First-principles data

Cd2STe (Pmn21), at 1.5 GPa | PET-OMat-S (machine-learned potential) (remark: without LO-TO splitting) | highest zone-center phonon 266 cm-1
Pt4Hg (R-3m, #166) | DFT-PBEsol | density of states within about 0.2 eV of the Fermi level 1.324 states/eV per atom